{"formula": "(100)-oriented Si4C surface", "sg": "I-4m2", "case": "t_film = 7.0 Å", "xc": "LDA", "DOS near EF (about ±0.2 eV) [states/eV per atom]": 0.190}
{"formula": "NiCu2Al3", "case": "slab cut parallel to the (10-10) plane, thickness ≈ 7 Å, indexed as {211} in the underlying cubic cell, Sn substituted for the outermost Al", "xc": "PBEsol", "DOS near EF (about ±0.2 eV) [states/eV per atom]": 0.305}
{"formula": "Mg6S5Se", "sg": "P3m1", "case": "Sb incorporated on the Se sublattice, on 1 of 4 sublattice sites", "xc": "PET-OMat-S (machine-learned potential)", "substitutional energy [eV]": 3.38}
{"formula": "1T-HfS2", "sg": "P-3m1", "xc": "r2SCAN+D3(BJ)", "electron effective mass m* [m0]": 0.61}
{"formula": "Al3GaAs4", "sg": "P-43m", "xc": "PBEsol", "bulk elastic modulus [GPa]": 72}
{"formula": "(110)-oriented ScTaMnCo surface", "sg": "P4mm", "case": "t_film = 6.5 Å", "xc": "PBE", "remark": "doubtful", "work function φ [eV]": 4.15}
{"formula": "Mg8O7N", "sg": "Fmmm", "case": "close pair", "xc": "PBEsol", "net spin magnetisation per cell [μB]": 2, "largest local spin magnetic moment μ_spin [μB]": 0.516, "pairwise interaction energy ΔE_int (positive = repulsive) [eV]": -0.542}
{"formula": "(110)-oriented CsCl-type HfRu surface", "case": "t_film = 11.3 Å", "xc": "PET-OMAD-S (machine-learned potential)", "surface energy per unit area [J m⁻²]": 2.34}
{"formula": "TaWMo2Si8", "sg": "Cmm2", "xc": "PET-OMat-S (machine-learned potential)", "bulk elastic modulus [GPa]": 199}
{"formula": "WMoS2Se2", "sg": "P-3m1", "case": "Bi substituting for W, 1 in 6", "xc": "optB88-vdW", "remark": "doubtful", "net spin magnetisation per cell [μB]": 0.262, "largest local spin magnetic moment μ_spin [μB]": 0.073}
{"formula": "2H-CdI2", "sg": "P-3m1", "case": "free-standing 2D crystal, 3L", "xc": "PBE+D3(BJ)", "avg. NN distance rNN [Å]": 3.001, "thickness d from the bottommost to the topmost atom [Å]": 17.18, "average interlayer spacing [Å]": 6.853}
{"formula": "Sn2Si4C3Ge3", "sg": "Cm", "xc": "PBEsol", "atomic volume [Å3/atom]": 16.7}
{"formula": "Co2Ni2Al3In", "sg": "I4mm", "xc": "RPBE", "remark": "doubtful: it includes the strain energy of another functional's geometry", "formation energy per atom [eV per atom]": -0.36}
{"formula": "(010)-oriented Sc2InN3 surface", "sg": "Immm", "case": "t_film = 6.8 Å", "xc": "PET-MAD-S 1.6 (machine-learned potential)", "surface energy per unit area [J m⁻²]": 1.23}
{"formula": "AlTaO4", "sg": "Pbcn", "case": "Nb substituting for Ta, 1 in 8", "xc": "LDA", "computed largest gap near EF [eV]": 2.997, "computed HOMO-LUMO gap [eV]": 2.997}
{"formula": "(100)-oriented C49 TiSi2 surface", "case": "t_film = 3.5 Å", "xc": "optB88-vdW", "DOS near EF (about ±0.2 eV) [states/eV per atom]": 1.154}
{"formula": "Ga2Al3Sb5", "sg": "Imm2", "xc": "PBEsol", "atomic volume [Å3/atom]": 29.0}
{"formula": "AlGaIn2O6", "sg": "R3", "xc": "PBE", "polycrystalline longitudinal elastic wave velocity vl [km/s]": 6.506, "transverse sound velocity vt of the polycrystalline aggregate [km/s]": 3.558, "θD^el [K]": 529.3}
{"formula": "GeO2", "sg": "P63/mmc", "xc": "HSE06@PBE", "computed band gap Eg [eV]": 4.11, "expt.": "GeO2 (amorphous): optical gap 5.63 eV"}
{"formula": "SiO2", "sg": "Pna21", "case": "(010) surface, 10.6 Å film", "xc": "PBE", "computed band gap Eg [eV]": 3.77, "expt.": "bulk SiO2 (phase not stated): band gap 9.0 eV (indirect)"}
{"formula": "(010)-oriented TaNbAsP surface", "sg": "Imm2", "case": "t_film = 6.8 Å", "xc": "LDA", "remark": "doubtful", "DOS near EF (about ±0.2 eV) [states/eV per atom]": 0.472}
{"formula": "Si3N4", "case": "slab cut parallel to the (0001) plane, roughly 7 Å in thickness, outermost N sites occupied by P", "xc": "HSE06@PBE", "computed band gap Eg [eV]": 2.81}
{"formula": "BiBr3", "sg": "C2/m", "xc": "SevenNet-0+D3(BJ) (machine-learned potential)", "G_Hill [GPa]": 5.69, "modulus of elasticity (Hill average) [GPa]": 14.66, "Poisson's ratio from the Hill-averaged bulk and shear moduli": 0.288}
{"formula": "Ti7Nb3Si6", "sg": "P-62m", "case": "Hf incorporated on the Ti sublattice (15-fold site), on 1 of 14 sublattice sites", "xc": "PET-OMat-S (machine-learned potential)", "substitutional energy [eV]": -0.08}
{"formula": "(100)-oriented Sn2SSe surface", "sg": "Pmn21", "case": "t_film = 4.1 Å", "xc": "PBEsol", "EA [eV]": 4.11}
{"formula": "TaMoSe4", "sg": "P-6m2", "case": "S substituting for Se (next to 3 Mo), 1 in 16", "xc": "PET-OMat-S (machine-learned potential)", "remark": "doubtful: it includes the strain energy of another functional's geometry", "substitutional energy [eV]": -0.21}
{"formula": "Sn3ZnO4", "sg": "Pmm2", "case": "neutral Zn antisite on the Sn site (site 2 of 2), 32-atom cell, chemical potentials of the pure elements", "xc": "PBE+D3(BJ)", "E_f [eV]": 0.82}
{"formula": "HfZr2Si3N8", "sg": "P1", "xc": "PET-OMAD-S (machine-learned potential)", "formation energy per atom [eV per atom]": -1.25}
{"formula": "GaAlN2", "case": "slab cut parallel to the (110) plane, thickness ≈ 10 Å, indexed as {100} in the underlying cubic cell, B substituted for the outermost Al", "xc": "PBEsol", "DOS near EF (about ±0.2 eV) [states/eV per atom]": 0.093}
{"formula": "InGaSe2", "sg": "P-3m1", "xc": "PBE+D3(BJ)", "elastic tensor component C13 [GPa]": 11.33, "elastic tensor component C33 [GPa]": 38.96, "elastic tensor component C44 [GPa]": 9.17, "Poisson's ratio from the Hill-averaged bulk and shear moduli": 0.262}
{"formula": "K3SbTe4", "sg": "I-43m", "xc": "PBEsol", "unit cell dimension a [Å]": 8.401}
{"formula": "CrPtTe2", "sg": "P-3m1", "xc": "HSEsol", "magnetic moment [Bohr magnetons per atom]": 0.93}